DFT results

HSE06 hybrid DFT gives orthorhombic In₂ZnBa₅ (space group Pbam, no. 55) (remark: doubtful: it includes the strain energy of another functional's geometry) a formation energy from the elements of -0.27 eV atom⁻¹.

HSE06 hybrid DFT gives a thin film exposing the (100) face of GaZn₂CaSi (thickness: approx. 8 Å, indexing: ordered cell, substitution: Sr for outermost Ca) a calculated E_g of 0.00 eV.

r2SCAN meta-GGA gives the (110) surface of VRu3Si2 (space group P4/mmm) (6.2 Å film) (remark: doubtful: it includes the strain energy of another functional's geometry) a surface energy of 2.04 J/m².

HSE12 gives a neutral sodium vacancy in orthorhombic Ru₂SrNaO₆ (space group Pmc2₁, no. 26) (simulation box of 40 atoms) (remark: doubtful) a total spin magnetic moment of the cell of 21 μB.

DFT (PBEsol) gives a neutral antimony vacancy (site 2 of 6) in orthorhombic Al₂GaInSb₄ (space group Amm2, no. 38) (simulation box of 32 atoms) (remark: doubtful) a total spin magnetic moment of the cell of 0.316 μB and a maximum spin magnetic moment on a single atom of 0.035 μB.

HSE06+BSE predicts that stillwellite-type strontium borophosphate has an index of refraction at 589 nm (excitons included) of 1.699.

BEEF-vdW gives a phosphorus-on-sulfur substitution (next to 1 Ag, 1 Ga and 2 Zn) in monoclinic GaZnAgS₃ (space group Cm, no. 8) (substitution level 1/18) a calculated largest E_g near the Fermi energy of 1.014 eV and a calculated HOMO-LUMO energy gap ΔE_HL of 0.000 eV.

r2SCAN+rVV10 gives an iodine-on-chlorine substitution in orthorhombic VBaO₃Cl (space group Pnma, no. 62) (substitution level 1/8) (remark: doubtful: it includes the strain energy of another functional's geometry) a substitution energy E_sub of 1.72 eV.

r2SCAN meta-GGA predicts that orthorhombic InCu₁₀La (space group Pmmm, no. 47) has a unit-cell parameter a of 4.093 Å, a b of 4.969 Å and a c-axis length of 8.640 Å.

DFT (PBEsol) predicts that a neutral silicon vacancy (site 2 of 12) in monoclinic ordered Ge₀.₂₅Si₀.₇₅ (space group Pm, no. 6) (32-atom supercell, Ge-rich conditions) has a defect formation energy of 2.56 eV.

PBEsol+SOC predicts that a scandium-on-gadolinium substitution in M-type gadolinium orthotantalate (substitution level 1/4) (remark: doubtful) has a total spin magnetic moment of the cell of 20.86 μB, a maximum spin magnetic moment on a single atom of 6.740 μB and a largest orbital moment magnitude on any atom of 0.015 μB.

r2SCAN meta-GGA predicts that orthorhombic AuTlThS₃ (space group Cmcm, no. 63) (remark: doubtful: it includes the strain energy of another functional's geometry) has a formation energy from the elements of -1.27 eV atom⁻¹.